DFT results

| Compound | Space group | System | Theory | Remark | Result |
|---|---|---|---|---|---|
| Al₂InGa₃As₆ | #8 | - | DFT (PBEsol) | - | volume per atom 23.6 Å³/atom |
| NaNCO | #160 | Hg at the Na position (Hg_Na), 1 out of 8 | HSE06 hybrid DFT | - | computed energy gap between occupied and unoccupied states 1.036 eV; net spin magnetisation per cell 1 μB; highest spin magnetic moment among all atomic sites 0.448 μB |
| SnPtSe₄ | - | 2D form | revPBE | - | electron affinity 4.45 eV |
| TaNbC₂ | #187 | neutral Ta vacancy defect (Vac_Ta), 32-atom supercell, referenced to the pure elements | DFT (PBEsol) | - | formation enthalpy 4.95 eV |
| AuSbS₂ | #99 | 2D form, 2-layer | PBE+D3(BJ) | - | cleavage energy 0.68 J m⁻² |
| Mo₃RuSi₄ | #187 | - | PET-OMat-S (machine-learned potential) | - | elastic tensor component C44 164.7 GPa; highest zone-center phonon frequency of the computed cell 417.1 cm^-1; mixing energy relative to RuSi and MoSi in the P6̄m2 structure -29.14 meV per atom; Poisson's ratio (Voigt–Reuss–Hill average) 0.298; v_L (polycrystal) 6.796 km s⁻¹; shear sound speed (polycrystalline) 3.646 km s⁻¹ |
| Mg2SnSiN4 | Pm | - | PET-OMAD-S (machine-learned potential) | - | volume per atom 12.4 Å³/atom |
| B2 CoFe | - | (110) slab, slab thickness = 4.0 Å | DFT (PBE) | - | mean nearest-neighbor separation 2.367 Å; slab thickness between the outermost nuclei 2.003 Å; shortest interatomic distance 2.367 Å |
| W₂MoS₆ | #8 | 2D form, 1 monolayer | rVV10 | - | ionization potential 5.94 eV |
| Y₂HfGeO₇ | #8 | (010) slab, slab thickness = 9.3 Å | DFT (PBE) | doubtful: it includes the strain energy of another functional's geometry | surface energy σ 1.17 J m⁻² |
| SnGeSb4Te8 | C2/m | sheet, 2 layers | DFT-LDA | - | electron affinity 4.50 eV |
| 1T-TiSe₂ | - | P at the Se position (P_Se), doped with 5.56% phosphorus | PBE+D3(BJ) | - | lattice parameter along the a axis 3.474 Å; c lattice constant 5.812 Å; mean dopant–neighbour distance over the 3 closest atoms 2.420 Å; relative change in volume per atom -1.208 % |
| BeAlCo2 | Fm-3m | - | TPSS | doubtful | D(E) averaged from about 0.4 eV below to about 0.4 eV above E_F 0.498 states/eV per atom |
| WGeSi | #107 | - | WC | - | D(E) averaged from about 0.2 eV below to about 0.2 eV above E_F 0.179 states/eV per atom; Fermi velocity averaged over the Fermi surface 4.790 10⁵ m/s |
| Hf₃ZrSe₈ | #12 | - | SevenNet-0+D3(BJ) (machine-learned potential) | - | volume per atom 24.2 Å³/atom |
| Ba₂SrSi₆N₂O₁₂ | #143 | - | MACE-MPA-0+D3(BJ) (machine-learned potential) | - | ΔE_f -2.91 eV atom⁻¹ |